Calculated properties

WAgGa in P4/nmm; DFT-PBEsol; incompressibility: 154 GPa
Ag2GaLa2Si in P3m1; BEEF-vdW; mean atomic volume: 24.7 Å³/atom
BaBiCaO6Sb in R3; DFT-PBEsol; static dielectric constant κ: 24.3
AlFSe in C2/m; SevenNet-l3i5+D3(BJ) (machine-learned potential) (remark: without LO-TO splitting); highest-frequency Γ mode without LO–TO splitting: 609 1/cm